First-principles data

Formula; Space group; Case; Method; Remark; Result
Ge(001)-2x1:H; -; "reaction Ge2H6(g) + H* → GeH3* + GeH4(g) (exchange with a surface group; the molecule's Ge atom gives one of its own H atoms to the leaving group, and takes the surface's) at a surface Ge atom, in-plane supercell area 2.56 nm²"; rev-vdW-DF2//r2SCAN+rVV10; not checked against measurements; "energy of adsorption before reaction, with negative values for bound states -0.33 eV; energy of reaction between isolated reactants and isolated products -0.30 eV; energy of the adsorbed products relative to the separated reactants, before desorption -0.50 eV; E_des of the gaseous product 0.20 eV"
3C-SiC; F-43m; Zn on C's site, charge +1, 3 unpaired electrons; HSE06 (partly with r2SCAN force constants) + T-matrix; "not checked against measurements; the defect's scattering is probably a little low; a weak resonance can come from the cell's size; leaves out scattering by the defect's spin or reorientation; from a small supercell, whose images affect the defect strongly"; ν_res for phonon scattering 4.0 THz
titanium mononitride; Fm-3m; biaxial tension, εxx = εyy, σzz = 0, z ⊥ (111); DFT (PBEsol); "not checked against measurements; in r2SCAN an instability sets in before the peak"; "ideal biaxial tensile strength σid (first peak in true stress) 55.2 GPa; engineering strain at the ideal biaxial strength 17.3 %"
diamond-structure Ge (Fd-3m) in which Bi replaces 1.56% of the atoms (N_Bi = 6.8×10²⁰ cm⁻³); -; neutral dopants in a periodic supercell, undoped r2SCAN lattice parameters, without SOC, CBM taken at L; TASK on r2SCAN geometries; not checked against measurements; "E(lowest split CBM level, doped) − E_CBM(undoped) -0.288 eV; spectral weight of the lowest level formed by splitting of the conduction band edge Ec 19 %; doping-induced shift of the second-lowest level of the split conduction band edge -0.039 eV; spectral weight of the second-lowest level of the split conduction band edge 74 %"
clean GaN(10-10); -; "Cl atom (in ClMoO2; bonded to Mo, and to Ga of the surface) of the adsorbed product of the step MoO2Cl2 → MoO2Cl* + Cl*, surface coverage 1.01 nm⁻²"; PBEsol ΔSCF on r2SCAN+rVV10 geometries; "not checked against measurements; the product may have lower forms"; chemical shift ΔEb of the chlorine 2p3/2 binding energy relative to chlorine bonded to molybdenum in MoO2Cl2 vapour -2.52 eV
the gas-phase dissociative ionization e⁻ + AlEt2Cl → AlEtCl + C2H5⁺ + 2 e⁻; -; -; PBE0-D3(BJ)//ωB97X-D3(BJ); not checked against measurements; thermochemical threshold at 0 K 11.25 eV
process HfS2(g) + e⁻ → HfS(g) + S⁺(g) + 2e⁻; -; -; r2SCAN-D4//ωB97X-D3(BJ); not checked against measurements; thermochemical threshold at 0 K 15.48 eV
gas-phase reaction Sr(dmap)2 → Sr(dmap) + dmap; -; dmap: 1-dimethylamino-2-propoxo; PBE0-D3(BJ); -; "d_reactant(Sr-O), leaving ligand 2.236 Å; d_reactant(Sr-N), leaving ligand 2.688 Å; total Wiberg-Mayer bond order to the leaving ligand 0.37; Bader fragment charge of the leaving ligand before dissociation -0.80 e; vertical bond dissociation energy, electronic energy only 452 kJ mol⁻¹"
amorphous In-Ga oxide (In:Ga = 1:5); -; "O atom (bonded to 3 Ga; 3.80 Å from the defect) at interstitial H (charge -1; as H on metal; nearest metals Ga at 1.7 Å, Ga at 1.8 Å, Ga at 2.3 Å, Ga at 2.8 Å and In at 3.3 Å)"; HSE06 on r2SCAN geometries; "such values missed their lab check; a learned potential made the glass; usually not the lowest form at this charge"; ¹⁷O NMR quadrupolar coupling parameter C_Q 5.62 MHz
P/CoSi2(110) adlayer system with atomic P on the mixed Co/Si termination; -; slab cell with a surface area of 1.21 nm²; optB88-vdW//rev-vdW-DF2; "not checked against measurements; the surface itself rearranges"; average formation energy per adsorbed species at 16.5 per square nanometre, relative to PH3 and H2 in the gas phase -0.37 eV
amorphous SiCN:H dielectric whose H atomic fraction is 21% (represented by Si46N32C26H28); -; one HCl molecule, at the minimum-energy site of one simulation cell, centre 1.6 Å from the closest atom of the guest-free glass, closest contact H···N = 1.92 Å; r2SCAN on r2SCAN+rVV10 geometries; "not checked against measurements; the glass is a bond-switching model; bonds of the glass change; for the intact gas, which may also react with the glass; counted from a lower form of the glass"; ΔE_sol (free gas → dissolved state, negative if exothermic) -0.34 eV
amorphous In-Ga oxide (In:Ga = 2:1); -; "In atom (neighbours O at 2.10, 2.11, 2.11, 2.14 and 2.21 Å; nearest metal Ga at 3.06 Å; 2.36 Å from the defect) at an O vacancy (charge +1; the missing O was bonded to 4 In; nearest metals In at 2.1 Å, In at 2.2 Å, In at 2.4 Å, In at 2.5 Å and Ga at 3.4 Å)"; LAK on r2SCAN geometries; "a learned potential made the glass; it may ionize in a larger cell; this form is never the stable one in HSE06"; "s contribution to the local spin moment in the PAW sphere 0.012 electrons; p-orbital spin population in the atom's PAW sphere 0.003 electrons; nd↑ − nd↓ in the atom's PAW sphere 0.004 electrons"
amorphous phase of In-Ga-Zn-O with 1:1:4 cation stoichiometry; -; "Zn atom (bonded to 4 O; 3.37 Å from the defect) at an O vacancy (charge +2; the missing O was bonded to 1 Ga and 3 Zn; nearest metals Zn at 2.2 Å, Zn at 2.4 Å, Ga at 2.4 Å, Zn at 2.6 Å and Ga at 3.1 Å)"; HSE06 on r2SCAN geometries; "such values missed their lab check; a learned potential made the glass"; ⁶⁷Zn NMR quadrupolar coupling parameter C_Q 31.6 MHz
AlN(0001) with a full mixed monolayer on the first-layer Al atoms (75% OH, 25% H2O); -; "band of the scissor of OH2 bonded to Al (the higher in wavenumber of 2 such; one mode per cell), 1.0 nm² per periodic cell"; DFT (PBEsol); the slab has an unscreened polarization field; harmonic vibrational wavenumber ν̃ 1518 cm-1
otherwise hydrogen-terminated Si(110) surface; -; band of the Si-H stretch of SiH bonded to three Si (one mode per cell) at the reacting site after the step GeH3* → GeH* + H2(g) (at two bonded surface atoms (Si-GeH3 and Si-H)), 1.3 nm² per periodic cell; rev-vdW-DF2; the product may have lower forms; harmonic vibrational wavenumber ν̃ 2109 cm-1
RuGa; Pm-3m; slip by 1/2[1-11] on (110); PBEsol on r2SCAN geometries; not checked against measurements; unstable SFE with both in-plane and out-of-plane relaxation 702 mJ/m²